Simulation summary

| formula | space group | system | theory | remark | valence band maximum below the vacuum level [eV] |
|---|---|---|---|---|---|
| ordered BiSbSe1.5Te1.5 | - | neutral point defect V_Te (next to 3 Bi) in a sheet, 20 atoms/cell | HSE06@PBE | doubtful | 4.85 |
| InGa2PSb2 | P3m1 | (11-20) surface, 6.5 Å film | PBE | - | 4.91 |
| ordered Cd0.5Hg0.5S0.5Te0.5 | P3m1 | (11-20) surface, 6.5 Å thick film | PW91 | - | 5.48 |
| LaYV2O8 | I-4m2 | (100) surface, 7.3 Å film | PBEsol | - | 7.18 |